{"compound": "L12 TiPt3(111) slab", "method": "RPBE", "DFT (RPBE) adsorption energy for H* [eV]": -0.36, "*OH adsorption energy ΔE from RPBE [eV]": -0.51, "RPBE adsorption energy of H relative to that of OH [eV]": 0.15}
{"compound": "CuBe4BTe6", "space_group": "C222, #21", "method": "r²SCAN+rVV10", "theoretical density [g/cm³]": 5.49, "E_coh [eV/atom]": 3.67}
{"compound": "Hf3Mo9N16", "space_group": "P2/m, #10", "method": "DFT-r2SCAN", "remark": "the magnetic order is undecided", "maximum local moment m_max [μ_B]": 0.52, "μ_0M_s [T]": 0.04, "Fermi-level spin polarization magnitude [%]": 77}
{"compound": "NbRe2Al", "space_group": "Fm-3m, #225", "method": "DFT-r2SCAN", "formation energy [eV/atom]": -0.23}
{"compound": "Zn2Mn3O8", "space_group": "R-3m, #166", "method": "r²SCAN+U", "mean atomic volume [A^3/atom]": 10.4}
{"compound": "lithium strontium orthosilicate", "space_group": "Ama2, #40", "method": "DFT-HSE06", "calculated smallest direct gap [eV]": 6.70, "theoretical density [g/cm³]": 3.59, "decomposition energy ΔE_d (compound minus competing phases) [meV per atom]": 44}
{"compound": "orthorhombic MgGeN2", "space_group": "Pna21", "method": "r²SCAN+rVV10", "magnetic moment per atom [μB per atom]": 0.00}
{"compound": "chalcopyrite BeSnAs2", "method": "DFT-HSE06", "calculated smallest direct gap [eV]": 1.51, "calculated band gap with SOC [eV]": 1.19}